Simulation summary

crystal, theory, Si-I separation at the saddle point for the dissociating bond [Å], magnitude of the TS imaginary frequency with the slab atoms held fixed [cm^-1], net atomic Bader charges summed over the adsorbate in the transition state [e], zero-point energy correction to the forward activation energy [eV]
SiHI2* → SiHI* + I* on the Si/Ti-terminated C54-TiSi2(131) surface (lattice parameters a < b < c), rev-vdW-DF2, 3.22, 70, -0.83, -0.01